At the r²SCAN level, orthorhombic Sc₂Mo₃O₁₂ shows a 3d-projected electron count per Sc site in the occupied bands of 1.1, a barycentre of the filled part of the Sc 3d band referenced to the valence band edge Ev of -2.51 eV, a 4d-projected electron count per Mo site in the occupied bands of 3.4, a barycentre of the filled part of the Mo 4d band referenced to the valence band edge Ev of -3.49 eV, a 2p-projected electron count per O site in the occupied bands of 4.8 and a barycentre of the filled part of the O 2p band referenced to the valence band edge Ev of -1.78 eV.